DFT-r2SCAN gives Mg3 Nb1 Rh4 in Pmmm an absorption of a small sphere in water (400 to 700 nm) of 12 μm²/μm³ and an absorption of a small sphere in water (700 to 1350 nm) of 4.4 μm²/μm³. DFT-r2SCAN predicts that As1 P5 Sc6 in C2/m has an absorption of a small sphere in water (400 to 700 nm) of 13 μm²/μm³ and an absorption of a small sphere in water (700 to 1350 nm) of 3.9 μm²/μm³. DFT-r2SCAN predicts that C1 P3 S4 Sc8 in R3̄m has an absorption of a small sphere in water (400 to 700 nm) of 12 μm²/μm³ and an absorption of a small sphere in water (700 to 1350 nm) of 16 μm²/μm³. DFT-r2SCAN predicts that Au4 Si4 Sr3 in Immm has an absorption of a small sphere in water (400 to 700 nm) of 26 μm²/μm³ and an absorption of a small sphere in water (700 to 1350 nm) of 8.0 μm²/μm³. DFT-r2SCAN gives VRh3Pt2 in Cmmm an absorption of a small sphere in water (400 to 700 nm) of 7.7 μm²/μm³ and an absorption of a small sphere in water (700 to 1350 nm) of 2.0 μm²/μm³. DFT-r2SCAN predicts that Ir2 Sc4 Si1 in R3̄m has an absorption of a small sphere in water (400 to 700 nm) of 14 μm²/μm³ and an absorption of a small sphere in water (700 to 1350 nm) of 4.5 μm²/μm³. DFT-r2SCAN gives Ag1 S4 Sr1 Te2 in I4̄2m an absorption of a small sphere in water (400 to 700 nm) of 25 μm²/μm³ and an absorption of a small sphere in water (700 to 1350 nm) of 9.8 μm²/μm³. DFT-r2SCAN gives Cu1 V2 Zn1 in Pmma an absorption of a small sphere in water (400 to 700 nm) of 12 μm²/μm³ and an absorption of a small sphere in water (700 to 1350 nm) of 4.8 μm²/μm³. DFT-r2SCAN gives SrAuZn2Si in I4mm an absorption of a small sphere in water (400 to 700 nm) of 14 μm²/μm³ and an absorption of a small sphere in water (700 to 1350 nm) of 8.3 μm²/μm³. DFT-r2SCAN predicts that BaPt2GaGe in I4mm has an absorption of a small sphere in water (400 to 700 nm) of 27 μm²/μm³ and an absorption of a small sphere in water (700 to 1350 nm) of 7.1 μm²/μm³. DFT-r2SCAN predicts that Ca2 Pt3 Rh1 Si4 in P4̄m2 has an absorption of a small sphere in water (400 to 700 nm) of 25 μm²/μm³ and an absorption of a small sphere in water (700 to 1350 nm) of 5.2 μm²/μm³. DFT-r2SCAN predicts that La1 Pt5 Si2 in Immm has an absorption of a small sphere in water (400 to 700 nm) of 16 μm²/μm³ and an absorption of a small sphere in water (700 to 1350 nm) of 5.4 μm²/μm³. r2SCAN+rVV10 predicts that La5AgTe4 in Immm has an absorption of a small sphere in water (400 to 700 nm) of 19 μm²/μm³ and an absorption of a small sphere in water (700 to 1350 nm) of 16 μm²/μm³. DFT-r2SCAN predicts that Si1 Te2 Ti6 in P6̄2m has an absorption of a small sphere in water (400 to 700 nm) of 18 μm²/μm³ and an absorption of a small sphere in water (700 to 1350 nm) of 3.9 μm²/μm³. DFT-r2SCAN gives Ca2PdSn2 in P4/mbm an absorption of a small sphere in water (400 to 700 nm) of 21 μm²/μm³ and an absorption of a small sphere in water (700 to 1350 nm) of 3.1 μm²/μm³. r2SCAN+rVV10 gives La1 Se1 Sn1 in P4/nmm an absorption of a small sphere in water (400 to 700 nm) of 21 μm²/μm³ and an absorption of a small sphere in water (700 to 1350 nm) of 6.6 μm²/μm³.